non-crystalline In–Ga–Zn oxide with [In]:[Ga]:[Zn] = 10:1:1, O atom (bonded to 4 In; 2.56 Å from the defect) at an O vacancy holding one H (charge -1; as H on metal; the missing O was bonded to 4 In; nearest metals In at 2.0 Å, In at 2.0 Å, In at 2.5 Å, In at 2.5 Å and Zn at 3.4 Å); LAK on r2SCAN geometries (remark: such values missed their lab check; a learned potential made the glass; it may ionize in a larger cell; metals trap two of the electrons, and in HSE06 such forms are almost never as stable as charge +1); ¹⁷O C_Q: -1.94 MHz
wurtzite aluminum nitride, substitutional boron impurity at the aluminum site neighboring a substitutional boron impurity at the aluminum site, charge +1, spin 1/2, about C1 symmetry, nucleus: Al with 4 N at 1.85 to 1.96 Å, 1.96 Å from the atom with the most spin; PBEsol on HSE06 geometries; e²qQ/h of ²⁷Al: 6.27 MHz; atomic spin population (Voronoi partitioning): 0.003 electrons
HfO2 in the antipolar Pbca structure, dual-substituted on the cation sublattice with 6.25% La and 6.25% Ta, film constrained in plane to the (001) net of the polar phase, biaxially strained by +2%, own lowest-energy orientation, alloy modeled by one Hf28La2Ta2O64 SQS; HSE06 on r2SCAN+rVV10 geometries (remark: not checked against measurements); theoretical electronic band gap (counting any defect levels): 5.09 eV
monoclinic hafnium oxide, substitutional sulfur impurity at the oxygen site neighboring a substitutional tungsten impurity at the hafnium site, charge +1, spin 1/2, on the O site with 4 Hf at a mean 2.20 Å, about C1 symmetry, nucleus: O with 1 W at 1.95 Å and 2 Hf at 2.10 Å, 1.95 Å from the atom with the most spin; r2SCAN on HSE06 geometries; atomic spin population (Voronoi partitioning): 0.035 electrons